{"formula": "BaZrO3(100) [Pm-3m] with a Fe3Al(100) [Fm-3m] overlayer", "xc": "r²SCAN+rVV10", "remark": "this method failed a lab check: work of separation", "work of interfacial separation [J m-2]": 2.68}
{"formula": "interface of InAs1−xPx (x = 0.8125) with GaAs1−xSbx (x = 0.375), coherently strained to (001)-oriented InP", "xc": "HSE06 with spin–orbit coupling", "conduction band offset Ec(GaAs0.625Sb0.375) − Ec(InAs0.1875P0.8125) [eV]": 0.132, "valence band offset Ev(InAs0.1875P0.8125) − Ev(GaAs0.625Sb0.375) [eV]": -0.662, "theoretical band gap Eg of InAs0.1875P0.8125 [eV]": 1.166, "theoretical band gap Eg of GaAs0.625Sb0.375 [eV]": 0.637}
{"formula": "Si channel with an a-Si0.9Ho0.1O1.95 dielectric", "xc": "DFT-r2SCAN", "remark": "a learned potential made the glass; this method failed its lab check", "gate dielectric density [g cm⁻³]": 2.855, "electronic dielectric constant of the gate insulator": 2.302}
{"formula": "RbSmO2(0001) [R-3m] with a Bi2Ir2O7(111) [Fd-3m] overlayer", "xc": "r²SCAN+rVV10", "remark": "this method failed a lab check: work of separation", "work of interfacial separation [J m-2]": 0.71}
{"formula": "Cmcm ZrSi2(021) on R3c BiFeO3(11-20)", "xc": "r²SCAN+rVV10", "minimum interfacial distance [Å]": 1.66, "interface dipole [eV]": -0.03}
{"formula": "Ag2ZnSnS4(103) [I-42m] with a WP2(010) [Cmc21] overlayer", "xc": "r²SCAN+rVV10", "remark": "this method failed a lab check: work of separation", "work of interfacial separation [J m-2]": 0.94}
{"formula": "amorphous Y0.7Hf0.3O1.65 on GaN", "xc": "DFT-r2SCAN", "remark": "a learned potential made the glass", "gate dielectric density [g cm⁻³]": 6.250, "electronic dielectric constant of the gate insulator": 3.894}
{"formula": "Al0.3125Ga0.6875As0.625Sb0.375/GaAs0.5Sb0.5 on GaP0.3125Sb0.6875(001)", "xc": "HSE06 with spin–orbit coupling", "conduction band offset Ec(GaAs0.5Sb0.5) − Ec(Al0.3125Ga0.6875As0.625Sb0.375) [eV]": -0.183, "valence band offset Ev(Al0.3125Ga0.6875As0.625Sb0.375) − Ev(GaAs0.5Sb0.5) [eV]": -0.158, "theoretical band gap Eg of Al0.3125Ga0.6875As0.625Sb0.375 [eV]": 1.056, "theoretical band gap Eg of GaAs0.5Sb0.5 [eV]": 0.715}
{"formula": "AlN(11-20) [P63mc]/Na2Se(111) [Fm-3m] stack", "xc": "r²SCAN+rVV10 with HSE06 band edges", "valence band offset Ev(AlN) − Ev(Na2Se) [eV]": -0.93, "conduction band offset Ec(AlN) − Ec(Na2Se) [eV]": 1.77}
{"formula": "Ba2ZrO4(110) [I4/mmm]/AlGaN2(100) [Pmc21] [wurtzite (11-20)] stack", "xc": "r²SCAN+rVV10 with HSE06 band edges", "valence band offset Ev(Ba2ZrO4) − Ev(AlGaN2) [eV]": -0.78, "conduction band offset Ec(Ba2ZrO4) − Ec(AlGaN2) [eV]": -0.55}
{"formula": "TiSi on ZnSe(001)", "xc": "DFT-r2SCAN", "interfacial energy [J m-2]": 0.63}
{"formula": "FeAs2(101) [Pnnm] with a Nb(110) [Im-3m] overlayer", "xc": "r²SCAN+rVV10", "remark": "this method failed a lab check: work of separation", "work of interfacial separation [J m-2]": 3.98}
{"formula": "ScAuSn(110) [F-43m] with a KErS2(10-11) [R-3m] overlayer", "xc": "r²SCAN+rVV10", "work of interfacial separation [J m-2]": 1.08, "minimum interfacial distance [Å]": 2.64, "interface dipole [eV]": -1.95}
{"formula": "LaMg electrode on a-ZrO2", "xc": "r²SCAN with HSE06 band edges", "remark": "a learned potential made the glass; doubtful", "Schottky barrier to the valence band [eV]": 4.338}
{"formula": "GaN channel with an a-Hf0.6B0.4O1.8 dielectric", "xc": "dielectric-dependent PBE0", "remark": "a learned potential made the glass", "theoretical band gap of the dielectric [eV]": 7.011}
{"formula": "crystalline NbTiN2 electrode on a-Al2O3, interfacial oxygen 7 nm⁻²", "xc": "DFT-r2SCAN", "remark": "a learned potential made the glass", "vacuum work function of the separated metal slab [eV]": 6.196}
{"formula": "Ti2AlN(0001) [P63/mmc] on Ca2ZnN2(001) [I4/mmm]", "xc": "r²SCAN+rVV10 with HSE06 band edges", "remark": "this method failed a lab check: a barrier's change between two metals on one substrate", "Schottky barrier to the conduction band [eV]": 1.05, "Schottky barrier to the valence band [eV]": 0.54}
{"formula": "Al(001) in contact with polar orthorhombic hafnia-structured ZrO2(100)", "xc": "r²SCAN+rVV10", "interlayer distance at the interface [Å]": 1.44}
{"formula": "O-terminated diamond(001) covered by Y2Au", "xc": "r²SCAN with HSE06 band edges", "remark": "this method failed its lab check", "Schottky barrier to the conduction band [eV]": 3.73, "Schottky barrier to the valence band [eV]": 1.57}
{"formula": "P63/mmc CrSb(10-10) on Fm-3m CrN(100)", "xc": "r²SCAN+rVV10 with HSE06 band edges", "remark": "this method failed a lab check: a barrier's change between two metals on one substrate", "Schottky barrier to the conduction band [eV]": 0.62, "Schottky barrier to the valence band [eV]": 1.00}
{"formula": "CaF2(110) [Fm-3m] with a Nb4AlC3(0001) [P63/mmc] overlayer", "xc": "r²SCAN+rVV10", "minimum interfacial distance [Å]": 2.36, "interface dipole [eV]": 2.51}
{"formula": "EuSi2 on O-terminated diamond(111)", "xc": "DFT-r2SCAN", "interfacial energy [J m-2]": -5.82}
{"formula": "amorphous Sc0.9Lu0.1O1.5 on GaN", "xc": "r²SCAN with hybrid band edges", "remark": "a learned potential made the glass", "valence-edge offset (barrier for holes) [eV]": 0.919}
{"formula": "ErAs on Ge(111)", "xc": "DFT-r2SCAN", "interfacial energy [J m-2]": 0.28}
{"formula": "interface of InAs1−xPx (x = 0.3125) with InxGa1−xAs (x = 0.8125), coherently strained to (001)-oriented InAs0.6875P0.3125", "xc": "HSE06 with spin–orbit coupling", "conduction band offset Ec(In0.8125Ga0.1875As) − Ec(InAs0.6875P0.3125) [eV]": -0.115, "valence band offset Ev(InAs0.6875P0.3125) − Ev(In0.8125Ga0.1875As) [eV]": -0.121, "theoretical band gap Eg of InAs0.6875P0.3125 [eV]": 0.605, "theoretical band gap Eg of In0.8125Ga0.1875As [eV]": 0.369}
{"formula": "Ge(001) covered by V2Ga5", "xc": "r²SCAN with HSE06 band edges", "remark": "this method failed its lab check", "Schottky barrier to the conduction band [eV]": 0.57, "Schottky barrier to the valence band [eV]": 0.09}
{"formula": "P4/mmm MnPt(101) on P63/mmc Ru(0001)", "xc": "r²SCAN+rVV10", "work of interfacial separation [J m-2]": 4.66, "minimum interfacial distance [Å]": 2.71, "contact potential difference Φ(MnPt) − Φ(Ru) [eV]": -0.05}
{"formula": "Tl(0001) in contact with rutile-structured TiO2(101)", "xc": "r²SCAN+rVV10 with HSE06 band edges", "Schottky barrier to the conduction band [eV]": 0.38}
{"formula": "interface of YGaO3 with KTaxSb1−xO3 (x = 0.5), coherently strained to (001)-oriented SrTiO3", "xc": "a dielectric-dependent hybrid with spin–orbit coupling", "remark": "this method failed a lab check: barrier for electrons", "conduction band offset Ec(KTa0.5Sb0.5O3) − Ec(YGaO3) [eV]": -0.782}
{"formula": "F-43m GaAs(110) on Fddd InOF(100)", "xc": "r²SCAN+rVV10", "work of interfacial separation [J m-2]": 1.09, "minimum interfacial distance [Å]": 1.88, "interface dipole [eV]": -1.13}
{"formula": "interface of InxAl1−xAs (x = 0.3125) with CdS1−xSex (x = 0.5), coherently strained to (110)-oriented InP", "xc": "HSE06 with spin–orbit coupling", "remark": "this method failed a lab check: barrier for electrons", "conduction band offset Ec(CdS0.5Se0.5) − Ec(In0.3125Al0.6875As) [eV]": -0.777}
{"formula": "TiN(001) on Al-ended LiAlO2(101) (γ-LiAlO2 structure)", "xc": "r²SCAN+rVV10", "interlayer distance at the interface [Å]": 1.86}